- Sr2SnVO6 (P21/c), (111) surface, ending in O (out of 4 O) over 3 O (out of 4 O) and O: r2SCAN+U change in distance of the outermost O atoms from the slab midplane on relaxation -0.15 Å
- Cu2SmLiP2 (P-3m1), V_Cu⁰, Cu-rich growth conditions: r²SCAN defect formation energy without geometry optimisation 0.54 eV, change in total magnetic moment excluding 4f moments 0.0 μB
- CaZn2As2 (P-3m1), self-trapped electron: r²SCAN (remark: no self-trapped carrier was found) self-trapping energy EST 0.00 eV
- ordered Sr0.75Ca0.25FeO3 (Amm2), (011) surface, outermost layer a half layer of O, subsurface SrCaFe2O2, 4 O and Sr2Fe2O and, on the other side, outermost layer a half layer of O, subsurface O: r²SCAN average surface energy of the two slab faces 1.09 J/m2, half the trace of the mean surface stress tensor (tensile positive) 0.8 N/m
- Mo10Ag6O33 (P-1), Ag_i: DD-RSH-CAM (remark: further charges may be stable) trap level Et − Ev (1+/0) 3.29 eV, trap depth Ec − Et (1+/0) 0.96 eV
- BeZnTe2 (Pmn2_1), Be_Zn, under the most favorable growth conditions for the defect: r2SCAN+rVV10 with HSE06 band edges formation energy for EF in the middle of the band gap -0.03 eV
- CdO (Fm-3m), V_O, under the most favorable growth conditions for the defect: r2SCAN with HSE06 band edges (remark: further charges may be stable; Its formation energy is below zero at every Fermi level, so either the crystal takes up this defect in bulk, or a competing phase that would limit it isn't listed) formation energy at the VBM for charge state +2 -2.44 eV, formation energy at the VBM for charge state +1 -1.57 eV, formation energy at the VBM for charge state 0 -0.67 eV
- tetragonal zircon BiVO4 (I41/amd), interstitial Bi: r2SCAN with HSE06 band edges (remark: further charges may be stable) trap level Et − Ev (3+/2+) 3.10 eV, trap depth Ec − Et (3+/2+) 0.65 eV
- Si3N4, C migration by the vacancy mechanism, β-phase, on N's site, paired with a vacancy of N, charge 0: HSE06 (remark: In r2SCAN a form with the empty site further from the guest, or the host further rearranged, lies up to 0.4 eV below the lowest compact form; The program warned of excitonic_instability at the lowest form or on the highest hop, so an electronic state may not be the lowest; At the highest saddle the closed shell isn't the lowest electronic state; this method missed its lab check) migration energy (at least along the [0 0 1] direction) 5.19 eV
- SnRhBa2 (R3m): r2SCAN+rVV10 formation energy -0.50 eV/atom
- Mn2MgO4 (Cm), (11-1) surface, outermost layer a half layer of Mg, subsurface 2 O, from the bulk band edges: HSE06 electron affinity 3.29 eV
- UTlBr6 (Cc): r2SCAN+rVV10 shortest U–Br distance 2.67 Å, shortest Tl–Br distance 3.29 Å
- CaFe3O13P3 (P2_1/m), V_Fe⁰, 2a site (0, 0, 0), Fe-rich conditions: r2SCAN+U energy of formation 8.21 eV
- Sb2S3 (C2/m), Cl on S's site, site 4i at 0.43 0 0.15: r2SCAN+rVV10 with HSE06 band edges zero-phonon line for hole capture in charge state -1 1.28 eV, Franck-Condon shift dFC for capture of a hole by a center of charge -1 0.71 eV, mean energy of the phonons coupled to hole capture by a centre of charge -1 15 meV, lower bound on the Huang–Rhys factor S for hole capture in charge state -1 45.9, classical nonradiative hole-trapping barrier (defect charge -1 before capture) 0.12 eV, emission peak energy for radiative hole capture in charge state -1 0.57 eV
- HfVSi (P4/nmm), (101) surface, ending in Hf over Hf: r²SCAN E_vac − EF 3.72 eV
- ZnMn7N2 (P4/mmm), (001) surface, outermost layer Mn2N, subsurface 2 Mn and, on the other side, outermost layer MnZn, subsurface Mn2N: r²SCAN average surface energy of the two slab faces 1.34 J/m2, half the trace of the mean surface stress tensor (tensile positive) 1.5 N/m